First-principles data

r²SCAN+rVV10 gives dicarbonyl(methylcyclopentadienyl)(nitrosyl)molybdenum adsorbed on a full inhibitor layer of aniline (bound by aniline → C6H6N* + ½ H2; 2.0 per nm²) on pristine W(110) (cell footprint 1.48 nm²) a closest approach of the molecule's N to any surface W atom of 2.02 Å, a closest approach of the molecule's C to any surface W atom of 2.05 Å, a z-position of the precursor Mo relative to the top heavy atom of the undisturbed layer of 0.0 Å and a sum of the Bader net atomic charges over the adsorbed molecule of -2.88 e.